Simulation summary

interstitial H near the Si3N4/GaN interfaces on both polar faces, interface 1: amorphous Si3N4 on the (0001) Ga-terminated face of GaN, site 1.0 Å into the Si3N4, bonded to 1 N at q = +1, to 1 Si at q = -1 / DFT (r2SCAN) (remark: one site in one model; one charge is only metastable; the defect moves or rebonds away from this site; the same calculation in HSE06 missed its lab check) / transition level above valence band of GaN (+1/0) 3.71 eV